Compound & Space group & System & Functional & Remark & Result & observed \\
\hline
cubic perovskite barium metasilicate & - & - & r2SCAN+rVV10 & - & bulk modulus 211 GPa & - \\
Li$_{7}$NbO$_{6}$ & R3 & - & hybrid DFT (HSE06) & - & net magnetic moment 0.00 μB/atom & - \\
MnCo$_{5}$Ga$_{4}$ & P4/mmm & - & r2SCAN, with faces that a learned potential relaxed and DFT didn't & - & formation energy of a 5 nm particle, from slabs that a learned potential relaxed and DFT didn't -0.001 eV per atom & - \\
nickelphosphide (trinickel phosphide) & - & - & DFT (r2SCAN) & - & formation energy -0.43 eV/atom & formation enthalpy -50.2 kcal/mol (298 K) \\
BaHf(BO$_{3}$)$_{2}$ & R-3c & - & DFT (PBEsol) & with most of the surface rearranged & mean surface energy of the equilibrium shape 0.68 J/m²; share of the equilibrium shape on its main form of face 55 %; flatness of the equilibrium shape 1.19; elongation of the equilibrium shape 1; sphericity of the equilibrium shape 0.92; formation energy of a 5 nm particle -2.946 eV per atom & - \\
MgZrO$_{3}$ (magnesium zirconium trioxide) & R3c & (01-12) slab & DFT (r2SCAN) & may be polar & surface energy 1.89 J/m2 & - \\
Cu3O(BO3)F & P21/c & - & DFT (r2SCAN) & - & density 5.15 g/cm³; cohesive energy 4.75 eV/atom & - \\
BiO(NO$_{3}$) (bismuthyl nitrate) & Aem2 & - & r2SCAN+D4 & - & formation energy -0.75 eV/atom & - \\
BaAl$_{2}$Te$_{4}$ & P4/nbm & - & HSE06+D3 & - & formation energy -1.03 eV/atom & - \\
CdBeS2 & Pna21 & (210) surface & DFT (r2SCAN) & - & surface energy 0.50 J/m2 & - \\
Fe3Te3O9(TeO3) & P21/c & - & r2SCAN+U & - & largest atomic moment 3.95 μB; magnetisation 0.00 T; lead of parallel spins over the best other order -48 meV per magnetic atom & - \\
KErTe$_{2}$ & R-3m & (0001) slab & r2SCAN+rVV10 & - & surface energy 0.53 J/m2 & - \\